First-principles data

1. hafnium palladium silicide Hf2PdSi2 in Immm, (1 0 0) facet, 3.8 Å film: r2SCAN+SOC (remark: doubtful: it includes the strain energy of another functional's geometry) surface energy 2.2 J/m²
2. Ba3CaMg2 in P4/mmm, neutral Ca vacancy, 24-atom cell, from the pure elements: MACE-MPA-0 (machine-learned potential) defect formation energy 0.6 eV
3. TiSi2 (titanium disilicide) in P3212, manganese dopant on a titanium site (Mn(Ti)), 1 in 9: SevenNet-l3i5 (machine-learned potential) substitution energy 1.0 eV
4. YVO4 in I41/amd, Pt substituting for Y, 1 in 6: PBEsol calculated gap between filled and empty levels 0.282 eV
5. Ti4Nb4Zn in I4/mmm, (100) surface, 18.7 Å film: r2SCAN surface energy 2.2 J/m²
6. ordered Hg0.5Zn0.5Te in Pna21: PET-OMat-S+D3(BJ) (machine-learned potential) volume 31 Å³ per atom
7. intermetallic CoNi, (001) surface slab, about 8 Å thick ({10-11} on the underlying hexagonal axes): HLE17 density of states within about 0.2 eV of the Fermi level 0.941 states/eV per atom, spin polarisation near the Fermi level -74.89 %, largest spin moment on one atom 1.816 μB
8. CuPSe in Pnma: PBEsol elastic Debye temperature 294.5 K
9. intermetallic PtLi6 in C2/m: PET-OMat-S (machine-learned potential) volume 16 Å³ per atom
10. lithium ruthenium bromide Li2RuBr6 in P-31m, free-standing 2D crystal, 1 layer: r2SCAN+D3(BJ)-ATM spin polarisation near the Fermi level -100 %, largest spin moment on one atom 1.471 μB
11. Ni6BSn2 in Fm-3m, neutral boron-on-nickel antisite (B(Ni)), 36-atom cell, from the pure elements: optB86b-vdW (remark: doubtful: it includes the strain energy of another functional's geometry) defect formation energy 1.1 eV
12. Ga7As5Sb2 in R3m: PBEsol bulk modulus 62 GPa
13. stannite Cu2HgSiTe4 in I-42m, (100) surface, 6.1 Å film: PBEsol surface energy 0.5 J/m²
14. strontium calcium tantalum oxide Sr2CaTaO6 in C2/m: OFR2 density of states within about 0.4 eV of the Fermi level 0.976 states/eV per atom
15. intermetallic RuCoCu2 (1 1 0) in P4/mmm, 3.5 Å film: HSE06 calculated band gap 0.0 eV
16. RbAuBr4 (rubidium tetrabromoaurate) in P21/c, (0 0 1) facet, 8.7 Å film: HSE06 electron affinity 4.9 eV
17. Sc5GeTe4 (1 1 0) in I4/m, 12.9 Å film: PET-MAD-S 1.6 (machine-learned potential) surface energy 0.6 J/m²
18. intermetallic Sc2AgGa in Fm-3m, neutral carbon interstitial (C(i)), 32-atom cell, from the pure elements: PET-OMAD-S (machine-learned potential) defect formation energy 0.4 eV
19. intermetallic Ti2ZnSn (1 0 0) in I4/mmm, 6.0 Å film: r2SCAN+D3(BJ) density of states within about 0.2 eV of the Fermi level 0.877 states/eV per atom
20. intermetallic Fe3Co2Ni3 (1 1 0) in P4mm, 6.9 Å film: GAM calculated band gap 0.0 eV
21. B20 CoSi in P213: PBEsol+DMFT largest lasting moment of a d shell in the paramagnet 0.071 μB, largest instantaneous moment of a d shell 1.314 μB
22. Pt3TiTeSe7 in Cm, free-standing 2D crystal, 1 layer: optB88-vdW cleavage energy 0.4 J/m²
23. Hf6CN5 in R-3, neutral nitrogen vacancy (V(N)) (site 1 of 3), 48-atom cell: PBEsol density of states within about 0.4 eV of the Fermi level 0.236 states/eV per atom
24. intermetallic IrRhAl6 in C2/m: PET-MAD-S 1.6 (machine-learned potential) transverse speed of sound in a polycrystal 3.099 km/s, elastic Debye temperature 415.7 K
25. W2MoSiC4 in P3m1: PBEsol density of states within about 0.2 eV of the Fermi level 0.472 states/eV per atom, shear modulus (Hill average) 58.41 GPa, Young's modulus (Hill average) 162.3 GPa, elastic constant C11 321.3 GPa, elastic constant C12 181.1 GPa, elastic constant C13 194.0 GPa
26. intermetallic Ti2Fe (1 1 0) in I4/mmm, 8.3 Å film: CHGNet 0.3.0 (machine-learned potential) surface energy 1.4 J/m²
27. B2 CoGa in Pm-3m, As substituting for Co, 1 in 16: r2SCAN lattice constant a 2.890 Å, mean distance from the doped site to its 8 nearest neighbours 2.657 Å
28. intermetallic FeCoGa in I4mm: PBEsol (remark: without LO-TO splitting) top optical phonon 278 cm⁻¹
29. intermetallic TaRh6Pt5 in Cmmm: PBEsol density of states within about 0.4 eV of the Fermi level 1.153 states/eV per atom, shear modulus (Hill average) 139.4 GPa, Young's modulus (Hill average) 360.2 GPa, Poisson's ratio (Hill average) 0.292, longitudinal speed of sound in a polycrystal 5.273 km/s, transverse speed of sound in a polycrystal 2.857 km/s
30. Nb5Si2P in Fmmm, neutral phosphorus-on-silicon antisite (P(Si)), 32-atom cell, from the pure elements: PBEsol defect formation energy -0.5 eV
31. Bi3PS3 in P21/m: PBEsol energy of formation -0.2 eV per atom
32. W2ReS3Se3 in Cm: LDA (remark: doubtful: it includes the strain energy of another functional's geometry) energy of formation -0.6 eV per atom